Computed values

Calculations on an MFM capacitor at V = 0 (film: Pca21 Hf0.5Zr0.5O2 (001), both electrodes: ZrB2 (0001) with B termination) (8 cation planes thick, ordered alloy, AlB2-type ZrB2 strained to fit the film, abrupt single-domain model, polarization counted from cubic fluorite, planes counted from the interface that the polarization points away from) with r2SCAN+rVV10 (remark: not checked against measurements) yield a DOS(EF) of cation plane 1 of 0.048 per eV per cation, a DOS(EF) of cation plane 2 of 0.0016 per eV per cation, a DOS(EF) of cation plane 3 of 8.6e-05 per eV per cation, a DOS(EF) of cation plane 4 of 1e-05 per eV per cation, a DOS(EF) of cation plane 5 of 1.4e-05 per eV per cation and a DOS(EF) of cation plane 6 of 0.00017 per eV per cation.

With r2SCAN+rVV10, we obtain for an orthorhombic (Pca2_1) Hf0.5Zr0.5O2(001) ferroelectric capacitor with Mo(110) electrodes at zero bias (8 cation planes thick, ordered alloy, bcc Mo strained to fit the film, abrupt single-domain model, polarization counted from cubic fluorite, polarized from bottom to top, with one O vacancy between cation planes 3 and 4 from the bottom, on a site that is fourfold in the bulk, one per 79 Å², neutral cell, planes counted from the interface that the polarization points away from) (remark: not checked against measurements) a DOS(EF) of cation plane 1 of 0.096 per eV per cation, a DOS(EF) of cation plane 2 of 0.0058 per eV per cation, a DOS(EF) of cation plane 3 of 0.0026 per eV per cation, a DOS(EF) of cation plane 4 of 0.0020 per eV per cation, a DOS(EF) of cation plane 5 of 0.00012 per eV per cation and a DOS(EF) of cation plane 6 of 0.00068 per eV per cation.

With r2SCAN+rVV10, we obtain for wurtzite Al0.75Sc0.25N(0001) sandwiched between short-circuited Hf(0001) electrodes (8 cation planes thick, ordered alloy with zigzag chains of the rarer cation, hcp Hf strained to fit the film, single domain, planes counted from the interface that the polarization points away from) (remark: not checked against measurements; an interface reacted) a DOS(EF) of cation plane 1 of 0.17 per eV per cation, a DOS(EF) of cation plane 2 of 0.035 per eV per cation, a DOS(EF) of cation plane 3 of 0.0038 per eV per cation, a DOS(EF) of cation plane 4 of 0.00073 per eV per cation, a DOS(EF) of cation plane 5 of 0.00032 per eV per cation and a DOS(EF) of cation plane 6 of 0.0015 per eV per cation.

With r2SCAN+rVV10, we obtain for an MFM capacitor at V = 0 (film: Pca21 Hf0.5Zr0.5O2 (001), both electrodes: TaN (111) with Ta termination) (8 cation planes thick, ordered alloy, rock-salt TaN strained to fit the film, abrupt single-domain model, polarization counted from cubic fluorite, polarized from bottom to top, with one O vacancy in the outermost layer at the top interface, one per 79 Å², neutral cell, planes counted from the interface that the polarization points away from) (remark: not checked against measurements; an electrode reconstructed) a DOS(EF) of cation plane 1 of 0.25 per eV per cation, a DOS(EF) of cation plane 2 of 0.012 per eV per cation, a DOS(EF) of cation plane 3 of 0.0012 per eV per cation, a DOS(EF) of cation plane 4 of 0.00011 per eV per cation, a DOS(EF) of cation plane 5 of 6.4e-05 per eV per cation and a DOS(EF) of cation plane 6 of 0.00082 per eV per cation.

Calculations on an orthorhombic (Pca2_1) Hf0.5Zr0.5O2(001) ferroelectric capacitor with W(110) electrodes at zero bias (8 cation planes thick, ordered alloy, bcc W strained to fit the film, abrupt single-domain model, polarization counted from cubic fluorite, with 1/2 O added and 1/2 H added for each outermost cation at its top interface, polarized toward the top interface, planes counted from the interface that the polarization points away from) with r2SCAN+rVV10 (remark: not checked against measurements) yield a DOS(EF) of cation plane 1 of 0.094 per eV per cation, a DOS(EF) of cation plane 2 of 0.0056 per eV per cation, a DOS(EF) of cation plane 3 of 0.00028 per eV per cation, a DOS(EF) of cation plane 4 of 2.3e-05 per eV per cation, a DOS(EF) of cation plane 5 of 2.5e-05 per eV per cation and a DOS(EF) of cation plane 6 of 0.00027 per eV per cation.

With r2SCAN+rVV10, we obtain for an MFM capacitor at V = 0 (film: Pca21 HfO2 (001), both electrodes: MoN (0001) with N termination) (8 cation planes thick, NiAs-type MoN strained to fit the film, abrupt single-domain model, polarization counted from cubic fluorite, polarity named as it started, planes counted from the interface that the polarization points away from) (remark: not checked against measurements; the electrode is strained by up to 5.7%; the film didn't stay uniform, so its phase and any polarization are only the starting ones; an electrode reconstructed) a DOS(EF) of cation plane 1 of 0.013 per eV per cation, a DOS(EF) of cation plane 2 of 0.00054 per eV per cation, a DOS(EF) of cation plane 3 of 6.4e-05 per eV per cation, a DOS(EF) of cation plane 4 of 5.4e-06 per eV per cation, a DOS(EF) of cation plane 5 of 1.1e-05 per eV per cation and a DOS(EF) of cation plane 6 of 0.00013 per eV per cation.

Calculations on a w-AlN(0001) capacitor (Mo(110) electrodes, shorted, V = 0) (12 cation planes thick, bcc Mo strained to fit the film, abrupt single-domain model, planes counted from the interface that the polarization points away from) with r2SCAN+rVV10 (remark: not checked against measurements) yield a DOS(EF) of cation plane 1 of 0.0087 per eV per cation, a DOS(EF) of cation plane 2 of 0.00066 per eV per cation, a DOS(EF) of cation plane 3 of 6.7e-05 per eV per cation, a DOS(EF) of cation plane 4 of 6.9e-06 per eV per cation, a DOS(EF) of cation plane 5 of 6.3e-07 per eV per cation and a DOS(EF) of cation plane 6 of 1.6e-07 per eV per cation.

With r2SCAN+rVV10, we obtain for tetragonal (P4mm) PbTiO3(001) sandwiched between SrO-terminated SrRuO3(001) electrodes under short-circuit conditions (17 cation planes thick, ending in TiO2, cubic perovskite SrRuO3 strained to fit the film, abrupt single-domain model, with Al in place of all the outermost cations at its top interface, polarized toward the top interface, planes counted from the interface that the polarization points away from) (remark: not checked against measurements) a DOS(EF) of cation plane 1 of 0.012 per eV per cation, a DOS(EF) of cation plane 2 of 0.0044 per eV per cation, a DOS(EF) of cation plane 3 of 0.00047 per eV per cation, a DOS(EF) of cation plane 4 of 0.00038 per eV per cation, a DOS(EF) of cation plane 5 of 3.1e-05 per eV per cation and a DOS(EF) of cation plane 6 of 4.5e-05 per eV per cation.

With r2SCAN+rVV10, we obtain for tetragonal (P4mm) PbTiO3(001) sandwiched between MoO2-terminated SrMoO3(001) electrodes under short-circuit conditions (17 cation planes thick, ending in PbO, cubic perovskite SrMoO3 strained to fit the film, abrupt single-domain model, planes counted from the interface that the polarization points away from) (remark: not checked against measurements) a DOS(EF) of cation plane 1 of 0.023 per eV per cation, a DOS(EF) of cation plane 2 of 0.035 per eV per cation, a DOS(EF) of cation plane 3 of 0.0013 per eV per cation, a DOS(EF) of cation plane 4 of 0.0025 per eV per cation, a DOS(EF) of cation plane 5 of 0.00034 per eV per cation and a DOS(EF) of cation plane 6 of 0.025 per eV per cation.

Calculations on a shorted capacitor of wurtzite AlN (0001) between Si-ended CoSi2(001) electrodes (8 cation planes thick, fluorite-type CoSi2 strained to fit the film, abrupt single-domain model, planes counted from the interface that the polarization points away from) with r2SCAN+rVV10 (remark: not checked against measurements; an electrode reconstructed) yield a DOS(EF) of cation plane 1 of 0.0018 per eV per cation, a DOS(EF) of cation plane 2 of 0.00015 per eV per cation, a DOS(EF) of cation plane 3 of 1.5e-05 per eV per cation, a DOS(EF) of cation plane 4 of 4.8e-06 per eV per cation, a DOS(EF) of cation plane 5 of 1.7e-05 per eV per cation and a DOS(EF) of cation plane 6 of 0.00025 per eV per cation.

With r2SCAN+rVV10, we obtain for a metal-ferroelectric-metal stack of (001)-oriented P4mm BaTiO3 and Al(001) electrodes at zero bias (17 cation planes thick, ending in BaO, fcc Al strained to fit the film, abrupt single-domain model, planes counted from the interface that the polarization points away from) (remark: not checked against measurements; an electrode reconstructed) a DOS(EF) of cation plane 1 of 0.010 per eV per cation, a DOS(EF) of cation plane 2 of 0.60 per eV per cation, a DOS(EF) of cation plane 3 of 0.0067 per eV per cation, a DOS(EF) of cation plane 4 of 0.50 per eV per cation, a DOS(EF) of cation plane 5 of 0.0064 per eV per cation and a DOS(EF) of cation plane 6 of 0.53 per eV per cation.